Computed values

Formula & Space group & System & Theory & E$_{f}$ [eV atom⁻¹] & observed \\
\hline
orthorhombic Ga$_{2}$Pt$_{5}$Si & Pbam, No. 55 & - & DFT-PBE & -0.56 & - \\
LiH2PO4 & P2/c & - & r2SCAN+D4 & -1.96 & LiH2PO4 (Pna21): formation enthalpy = -1586.6 kJ/mol (298 K) \\
SrSiP2 & I-42d & - & r2SCANh & -0.84 & - \\
trigonal rhenium(VI) oxide (ReO$_{3}$) & P$\bar{3}$1c, No. 163 & - & DFT-PBE & -1.58 & ReO3 (Pm-3m): formation enthalpy = -593.27 kJ/mol (298 K) \\
KMoCl3 & C2/m & - & r2SCAN+U+rVV10 & -1.48 & - \\
rhombohedral Cr$_{4}$Mn$_{2}$Te$_{7}$S & R3m, No. 160 & - & DFT (r2SCAN) & -0.56 & - \\
Cs2NaScI6 & Fm-3m & - & r2SCAN+rVV10 & -1.61 & - \\
rhombohedral In$_{2}$AgNaS$_{4}$ & R$\bar{3}$m, No. 166 & - & r2SCAN+rVV10 & -0.83 & - \\
hexagonal Tl$_{2}$Pt$_{3}$ & P6$_{3}$/mmc, No. 194 & - & DFT (r2SCAN) & -0.16 & - \\
TmMg4Tl5 & P4/m & - & DFT (r2SCAN) & -0.12 & - \\
orthorhombic Mg$_{3}$SiSe$_{4}$I$_{2}$ & Pnma, No. 62 & - & DFT (r2SCAN) & -1.09 & - \\
hexagonal GeH$_{3}$AsO$_{6}$ & P6$_{3}$, No. 173 & - & r2SCAN+rVV10 & -1.34 & - \\
cubic Ni$_{20}$U$_{3}$B$_{6}$ & Fm$\bar{3}$m, No. 225 & - & DFT (r2SCAN) & -0.31 & - \\
hexagonal Be$_{2}$Pt$_{3}$Tb & P6/mmm, No. 191 & - & DFT-PBE & -0.98 & - \\
orthorhombic CoTa$_{3}$ & Pnma, No. 62 & - & DFT-PBE & -0.04 & - \\
tetragonal Al$_{2}$PdS$_{4}$ & P4$_{2}$/mnm, No. 136 & - & r2SCAN+rVV10 & -0.98 & - \\
tetragonal Mn$_{3}$K$_{4}$Br$_{12}$ & I4/m, No. 87 & - & DFT (r2SCAN) & -1.45 & - \\
C14 Laves phase V$_{2}$Ta & - & - & DFT-PBE & -0.12 & - \\
Be4Ni2N3 & P-3m1 & - & DFT-PBE & -0.60 & - \\
cubic SnAs$_{2}$ & Pa$\bar{3}$, No. 205 & - & DFT (r2SCAN) & -0.02 & - \\
tetragonal Mn$_{4}$RbAsSe$_{3}$ & I4mm, No. 107 & - & r2SCAN+rVV10 & -0.85 & - \\
layered alpha-lithium aluminium oxide & - & - & r2SCAN0 & -3.03 & LiAlO2 (phase not stated): formation enthalpy = -1189.6 kJ/mol (298 K) \\
tetragonal rubidium germanium tribromide (RbGeBr$_{3}$) & I4/mcm, No. 140 & - & r2SCAN+rVV10 & -1.17 & - \\
cubic InAuCs$_{2}$Cl$_{6}$ & Fm$\bar{3}$m, No. 225 & - & r2SCAN+rVV10 & -1.60 & - \\
tetragonal Zn$_{4}$Cu$_{2}$PtRh & I4/mmm, No. 139 & - & DFT (r2SCAN) & -0.34 & - \\
hexagonal CdHg$_{3}$La$_{2}$ & P6/mmm, No. 191 & - & DFT (r2SCAN) & -0.55 & - \\
hexagonal InPdLu & P$\bar{6}$2m, No. 189 & spin-unpolarized & DFT (r2SCAN) & -0.86 & - \\
SrZn2Al2 & I4/mmm & - & DFT (r2SCAN) & -0.33 & - \\
monoclinic BiLa$_{2}$I$_{5}$ & C2/m, No. 12 & - & r2SCAN+D4 & -1.57 & - \\
rhombohedral BiPd & R3m, No. 160 & - & DFT (r2SCAN) & -0.21 & - \\
monoclinic Sc$_{5}$Eu$_{2}$O$_{9}$ & C2/m, No. 12 & - & DFT (r2SCAN) & -3.58 & - \\
tetragonal Al$_{2}$NaKS$_{4}$ & I422, No. 97 & - & HSEsol & -1.35 & - \\